Computed values

r2SCAN meta-GGA run on Ni7PtSi8 [Cm] finished: mean distance from the Pt site to its 10 nearest neighbours = 2.554 Å